First-principles data

Compound	Space group	Case	Theory	Result
Ca₂LaGeN	P4/mmm, no. 123	-	DFT-r2SCAN	ε″ (interband, 0.5 eV) 11; ε″ (interband, 0.75 eV) 9.7; ε″ (interband, 1 eV) 8.4; ε″ (interband, 1.25 eV) 8.0; ε″ (interband, 1.5 eV) 7.8; ε″ (interband, 2 eV) 8.4
Ni₇Pt₂Cu	P1̄, no. 2	-	DFT-r2SCAN	product of resistivity and electron mean free path along the least favourable axis 11.5 ×10⁻¹⁶ Ω m²; charge-current spin polarization Pj 68 %
Rb₂PbCeS₄	P2/m, no. 10	-	r2SCAN+rVV10	Vzz(Pb) 3.86 ×10²¹ V/m²; EFG asymmetry (Pb) 0.16
Sr₂PdAgAl₄	Amm2, no. 38	-	DFT-r2SCAN	ε″ (interband, 0.5 eV) 53; ε″ (interband, 0.75 eV) 48; ε″ (interband, 1 eV) 24; ε″ (interband, 1.25 eV) 16; ε″ (interband, 1.5 eV) 15; ε″ (interband, 2 eV) 9.9
Mg₆VO₈	Fm3̄m, no. 225	-	r2SCAN+U	electron density-of-states effective mass 2.4 mₑ; Nc at 300 K 9.4e+19 per cm³; gap to the next-higher conduction band in the same spin channel 0.07 eV; exchange splitting between the conduction band minima of the two spin channels 0.70 eV; hole effective mass mh* 5.3 mₑ; density of states effective mass of holes 3.2 mₑ
Ba₂Pd₆InB	R3̄m, no. 166	-	DFT-r2SCAN	E_form -0.57 eV/atom
WCrRuPt	Pmmm, no. 47	ruthenium-99 Mössbauer spectra	DFT-r2SCAN	Ru IS vs. Ru metal -0.05 mm/s; Ru Mössbauer quadrupole coupling constant e²qQ 0.13 mm/s; Vzz(Ru) 1.68 ×10²¹ V/m²; EFG asymmetry (Ru) 0.50
Rb₃Na₂HgF₉	P3̄m1, no. 164	-	DFT-r2SCAN	Js 0.092 T; spin polarization P at the Fermi energy -99 %